First-principles data

With GGA-PBE, we obtain for TaTi2C3 in P-3m1 (on the lattice of ZrTi2C3) a DOS within ~0.2 eV of E_F of 0.266 states/eV per atom.
Calculations on fluorite-type PtGa2 in Fm-3m with r²SCAN yield a DOS within ~0.2 eV of E_F of 0.353 states/eV per atom and an average Fermi velocity of 11.31 10⁵ m/s.
Calculations on cubic ScZn in No. 227 with WC yield a DOS within ~0.2 eV of E_F of 1.490 states/eV per atom and an average Fermi velocity of 1.947 10⁵ m/s.
Calculations on TiMoN2 in P-6m2 with GGA-PBEsol yield a DOS within ~0.2 eV of E_F of 0.343 states/eV per atom, an average Fermi velocity of 2.083 10⁵ m/s, a G_H of 228.6 GPa, a VRH Young's modulus of 557.9 GPa, a C11 of 616.8 GPa and a C12 of 204.8 GPa.
With GFN1-xTB (tight binding), we obtain for tetragonal ZrS (zirconium monosulfide) in No. 129 (sheared by +6.75% between the [100] and [001] axes) (remark: doubtful: the cells may differ in a second way, such as a distortion that only some of them made, so their differences needn't come from the stated change) a DOS within ~0.2 eV of E_F of 2.595 states/eV per atom, an average Fermi velocity of 0.756 10⁵ m/s, a total energy per atom referenced to zero strain of -25.01 meV/atom and a shear stress component of -1.666 GPa.
With GGA-PBEsol, we obtain for Ti2CSn MAX phase a DOS within ~0.2 eV of E_F of 0.445 states/eV per atom.
With r²SCAN, we obtain for cubic Zr3Al in No. 221 a DOS within ~0.2 eV of E_F of 0.708 states/eV per atom, an average Fermi velocity of 3.289 10⁵ m/s, an unscreened plasma energy averaged over polarisation directions of 3.752 eV and a ρ × λ (directional average) of 14.60 10⁻¹⁶ Ω m².
With GGA-PBEsol, we obtain for rock-salt cadmium oxide (pressurized to 4 GPa) a DOS within ~0.2 eV of E_F of 0.040 states/eV per atom.
With GGA-PBEsol, we obtain for tetragonal zirconium dihydride (pressurized to 4 GPa) a DOS within ~0.2 eV of E_F of 0.179 states/eV per atom, an average Fermi velocity of 4.781 10⁵ m/s, an unscreened plasma energy averaged over polarisation directions of 3.822 eV, an intraband plasma frequency ω_p (E ∥ ab) of 3.770 eV, an intraband plasma energy for polarisation parallel to the c axis of 3.925 eV and a ρ × λ (directional average) of 19.41 10⁻¹⁶ Ω m².
Calculations on β′-MgAg with WC yield a DOS within ~0.2 eV of E_F of 0.279 states/eV per atom and an average Fermi velocity of 12.87 10⁵ m/s.
Calculations on NaZnGe in P4/nmm (on the lattice of NaAlGe) with optB88-vdW yield a DOS within ~0.2 eV of E_F of 0.406 states/eV per atom.
With r²SCAN, we obtain for tetragonal IrS2 (iridium disulfide) in No. 136 a DOS within ~0.2 eV of E_F of 0.844 states/eV per atom.
Calculations on hcp scandium in No. 194 with GGA-PBEsol yield a DOS within ~0.2 eV of E_F of 1.935 states/eV per atom, an average Fermi velocity of 2.390 10⁵ m/s, a G_H of 34.23 GPa, a VRH Young's modulus of 85.73 GPa, a C11 of 107.0 GPa and a C12 of 39.26 GPa. Experimentally, Sc (P63/mmc) has a shear modulus of 29.1 GPa (hexagonal), a Young's modulus of 75.2 GPa (298 K), a C11 of 99.3 GPa (single crystal) and a C12 of 39.7 GPa (hexagonal, single crystal, 298 K).
With GGA-PBEsol, we obtain for CaSi2 in I4/mmm a DOS within ~0.2 eV of E_F of 0.403 states/eV per atom and an average Fermi velocity of 6.820 10⁵ m/s.
With LDA, we obtain for Cu3Au-type Pt3Sn a DOS within ~0.2 eV of E_F of 0.297 states/eV per atom and an average Fermi velocity of 3.162 10⁵ m/s.
Calculations on Li3In2 in R-3m with revPBE yield a DOS within ~0.2 eV of E_F of 0.208 states/eV per atom.
Calculations on hexagonal niobium diboride with GGA-PBEsol yield a DOS within ~0.2 eV of E_F of 0.330 states/eV per atom, an average Fermi velocity of 8.351 10⁵ m/s, a G_H of 217.4 GPa, a VRH Young's modulus of 526.2 GPa, a C11 of 616.3 GPa and a C12 of 124.2 GPa. In the lab, it shows a Young's modulus of 650 GPa (hexagonal).
With GGA-PBE, we obtain for tetragonal Ti2Mo2CN in No. 119 a DOS within ~0.2 eV of E_F of 0.824 states/eV per atom.
Calculations on L10 PdZn in P4/mmm with GGA-PBEsol yield a DOS within ~0.2 eV of E_F of 0.213 states/eV per atom, an average Fermi velocity of 10.86 10⁵ m/s, an unscreened plasma energy averaged over polarisation directions of 7.269 eV, an intraband plasma frequency ω_p (E ∥ ab) of 6.239 eV, an intraband plasma energy for polarisation parallel to the c axis of 8.983 eV and a ρ × λ (directional average) of 10.91 10⁻¹⁶ Ω m².
Calculations on rock-salt ScSe in Fm-3m (+0.75% uniaxial strain along [110]) with r²SCAN yield a DOS within ~0.2 eV of E_F of 0.604 states/eV per atom, an average Fermi velocity of 6.593 10⁵ m/s, an unscreened plasma energy averaged over polarisation directions of 5.971 eV, a ρ × λ (directional average) of 9.677 10⁻¹⁶ Ω m², a total energy per atom referenced to zero strain of 0.356 meV/atom and a uniaxial stress σ (positive in tension) of 0.692 GPa.
Calculations on delta′-LiAl3 with GGA-PBE yield a DOS within ~0.2 eV of E_F of 0.323 states/eV per atom and an average Fermi velocity of 11.55 10⁵ m/s.
With LDA, we obtain for hexagonal diplatinum silicide a DOS within ~0.2 eV of E_F of 0.219 states/eV per atom.
With LDA, we obtain for ScAg2Al in Fm-3m a DOS within ~0.2 eV of E_F of 0.390 states/eV per atom and an average Fermi velocity of 5.939 10⁵ m/s.
Calculations on tetragonal CaNi2Si2 in No. 139 with GGA-PBEsol yield a DOS within ~0.2 eV of E_F of 0.578 states/eV per atom, a G_H of 58.21 GPa, a VRH Young's modulus of 149.4 GPa, a C11 of 200.3 GPa, a C12 of 52.24 GPa and a C13 of 86.77 GPa.
Calculations on rhombohedral AlBNSb in No. 160 (at the lattice parameters of AlBNAs) with LDA yield a DOS within ~0.2 eV of E_F of 0.147 states/eV per atom.
Calculations on hexagonal Cu2AgSn in No. 187 with r2SCAN+rVV10+SOC yield a DOS within ~0.2 eV of E_F of 0.409 states/eV per atom and an average Fermi velocity of 9.176 10⁵ m/s.
Calculations on tetragonal Mo2TaWN2 in No. 99 with r2SCAN+SOC yield a DOS within ~0.2 eV of E_F of 0.356 states/eV per atom.
Calculations on CaHg2 in P6/mmm with LDA yield a DOS within ~0.2 eV of E_F of 0.471 states/eV per atom and an average Fermi velocity of 5.990 10⁵ m/s.
With GGA-PBE, we obtain for cubic Zr3WN4 in No. 221 a DOS within ~0.2 eV of E_F of 0.478 states/eV per atom.
With GGA-PBE, we obtain for TaNbC in P3m1 (on the lattice of TaNbN) a DOS within ~0.2 eV of E_F of 0.343 states/eV per atom and an average Fermi velocity of 3.518 10⁵ m/s.
Calculations on tetragonal Li2PdH2 in No. 139 with AM05 yield a DOS within ~0.2 eV of E_F of 0.093 states/eV per atom.
With GGA-PBEsol, we obtain for cubic RuRhAgCu in No. 216 a DOS within ~0.2 eV of E_F of 1.463 states/eV per atom, an average Fermi velocity of 2.272 10⁵ m/s, a DOS spin polarization near E_F of 24.14 % and a maximum spin magnetic moment on a single atom of 0.715 μ_B.